Within TASK on r2SCAN geometries, Al-doped Si (Fd-3m, 2.3×10²⁰ cm⁻³, 0.463 at.% substitutional Al) (periodic array of neutral dopants, at the undoped r2SCAN lattice, no spin-orbit coupling) (remark: not checked against measurements) is found to have a hole Fermi energy (Ev − EF) with the acceptors replaced by host atoms and their holes compensated by jellium of 0.133 eV.
Within r2SCAN, C incorporated on the O sublattice in α-Al2O3 (space group R-3c) (charge -2) is found to have a net atomic charge from Bader analysis for one Al atom 2.6 Å from the center of the defect of 2.46 e, a net atomic charge from Bader analysis for one O atom 3.0 Å from the center of the defect of -1.65 e, a net atomic charge from Bader analysis for one O atom 3.3 Å from the center of the defect of -1.68 e, a net atomic charge from Bader analysis for one O atom 3.4 Å from the center of the defect of -1.65 e, a net atomic charge from Bader analysis for one O atom 3.5 Å from the center of the defect of -1.64 e and a net atomic charge from Bader analysis for one Al atom 3.5 Å from the center of the defect of 2.48 e.
Within optB88-vdW//r2SCAN+rVV10, the reaction MoCl5 → MoCl4* + Cl* at a full inhibitor layer of tris(dimethylamino)(methyl)silane (bound by SiMe(NMe2)3 → SiC5H15N2* + C2H6N*; 1.3 per nm²), less one molecule per cell, on bare Mo(110) (1.54 nm² cell) (remark: not checked against measurements; other bonds change too) is found to have a reaction energy from the separated reactants to the adsorbed products of -7.39 eV.
Cl incorporated on the N sublattice in AlN (aluminum nitride) (charge +2, no free-carrier scattering, 1e20 defects/cm³) was studied in HSE06 (partly with r2SCAN force constants) + T-matrix and Boltzmann transport (remark: the same calculation in r2SCAN missed its lab check on dopants that give free carriers; the defect's scattering is probably a little low), where its average phonon-defect scattering rate at 2 THz due to force-constant changes only equals 0.19 ns⁻¹, its average phonon-defect scattering rate at 3 THz due to force-constant changes only equals 1.2 ns⁻¹, its average phonon-defect scattering rate at 4 THz due to force-constant changes only equals 6.0 ns⁻¹, its average phonon-defect scattering rate at 6 THz due to force-constant changes only equals 110 ns⁻¹, its average phonon-defect scattering rate at 8 THz due to force-constant changes only equals 130 ns⁻¹ and its average phonon-defect scattering rate at 12 THz due to force-constant changes only equals 120 ns⁻¹.
the gas-phase dissociative electron attachment e⁻ + MoO2(acac)2 → MoO2(acac)⁻ + acac (acac: acetylacetonato) was studied in ωB97M-V//ωB97X-D3(BJ) (remark: not checked against measurements; a ground state's spin is unsure), where its thermodynamic threshold (T = 0 K) equals 1.75 eV.
The reaction OH* + BuSH → SBu* + H2O (BuSH = butanethiol) on α-cristobalite SiO2(101) surface with a single-silanol density of 4.9 nm⁻² (1.63 nm² cell) was studied in r2SCAN+rVV10, where its interatomic distance across the newly formed Si–S bond in the relaxed product equals 2.12 Å.
The (011) surface of TiSi2 (space group Fddd) (outer planes as cut: Si2/Si2/Ti2/Si2 at depths of 0.0/1.0/2.0/3.0 Å, axes: 4.8 × 8.3 × 8.5 Å) was studied in optB88-vdW//rev-vdW-DF2 (remark: not checked against measurements; in this method the crystal is unstable against its neighbouring phases), where its surface energy γ (at mid-range chemical potentials) equals 1.9 J/m².
gaseous AsFCl2 (name: dichlorofluoroarsine) was studied in ωB97X-D3(BJ), where its harm. freq. (mode 1/6, ascending) equals 163 cm⁻¹, its harm. freq. (mode 2/6, ascending) equals 216 cm⁻¹, its harm. freq. (mode 3/6, ascending) equals 250 cm⁻¹, its harm. freq. (mode 4/6, ascending) equals 421 cm⁻¹, its harm. freq. (mode 5/6, ascending) equals 441 cm⁻¹ and its harm. freq. (mode 6/6, ascending) equals 702 cm⁻¹.